Calculated properties

Q: What does optB88-vdW//rev-vdW-DF2 give for cleavage of hydrogen from surface-bound AlH3Cl, with AlH2Cl and H both staying adsorbed, on RuAl(100) terminated by aluminum (remark: this method puts whole depositions too far uphill)?
A: The reaction energy with each species adsorbed separately is 0.51 eV.

Q: What does r2SCAN+rVV10 give for the reaction Hhfac → C5HO2F6* + H* (Hhfac = hexafluoroacetylacetone (enol)) on a-Si3N4 slab terminated by NH2 (4.3 nm⁻²) and NH (4.3 nm⁻²) (1.16 nm² supercell) (remark: not checked against measurements; its edge-sharing tetrahedra may be unusually reactive; one patch of a glass that a learned potential made; the slab has a lower form)?
A: The reaction energy with the products still adsorbed, referenced to the separated reactants is -1.42 eV.